First-principles data

orthorhombic intermetallic Ta2Mo (Cmcm, No. 63) by DFT (r2SCAN) → lowest optical phonon at the zone centre (negative if imaginary) 115.8 cm⁻¹
chalcopyrite TlCuSe2 by DFT (PBEsol) → lowest optical phonon at the zone centre (negative if imaginary) 44.43 cm⁻¹
orthorhombic intermetallic FeAl (Imma, No. 74), biaxial ε_∥ = +3%, (001) plane by PET-OMat-S (machine-learned potential) → lowest optical phonon at the zone centre (negative if imaginary) 147.9 cm⁻¹
rhombohedral In7P4As3 (R3m, No. 160) by PET-OMAD-S (machine-learned potential) → lowest optical phonon at the zone centre (negative if imaginary) 26.50 cm⁻¹
Ta2TiN3 (P63/mmc) by PET-MAD-S 1.6 (machine-learned potential) → lowest optical phonon at the zone centre (negative if imaginary) 70.74 cm⁻¹
rhombohedral GeAs2S2Te2 (R3m, No. 160) by vdW-DF3-opt1 → lowest optical phonon at the zone centre (negative if imaginary) 24.44 cm⁻¹
Ba2InPO6 (Fm-3m) by DFT (LDA) → lowest optical phonon at the zone centre (negative if imaginary) 147.2 cm⁻¹
hexagonal tantalum niobium nitride Ta2NbN3 (P-62c, No. 190) by PET-OMat-S (machine-learned potential) → lowest optical phonon at the zone centre (negative if imaginary) 156.0 cm⁻¹
rhombohedral CdSiF6 (R-3, No. 148), lattice parameters set to HgSiF6 values by DFT (PBEsol) → lowest optical phonon at the zone centre (negative if imaginary) 104.2 cm⁻¹, mean electronic relative permittivity 2.197, long-wavelength refractive index (mean over directions) 1.482, birefringence (extraordinary less ordinary index) 0.013
hR24-WB3 by DFT (PBEsol) → lowest optical phonon at the zone centre (negative if imaginary) 191.8 cm⁻¹, resistivity from phonons at 300 K (in the basal plane) 15.04 μΩ cm, resistivity from phonons at 300 K (along c) 14.01 μΩ cm, electron-phonon coupling constant λ 0.182, electrons' mean free path at 300 K 23.77 nm
trigonal potassium copper iridium hydride K2CuIrH6 (P-3m1, No. 164), biaxial ε_∥ = -0.5%, (0001) plane by hybrid DFT (HSE06) → lowest optical phonon at the zone centre (negative if imaginary) -29.43 cm⁻¹
RhPtAl2 (Fm-3m) by DFT (PBEsol) → lowest optical phonon at the zone centre (negative if imaginary) 125.6 cm⁻¹